{"formula": "Hf1 N1 O3 Ta1", "sg": "P21", "xc": "r²SCAN", "average on-site force constant of Hf [N/m]": 376, "average on-site force constant of Ta [N/m]": 469, "average on-site force constant of O [N/m]": 243, "average on-site force constant of N [N/m]": 296}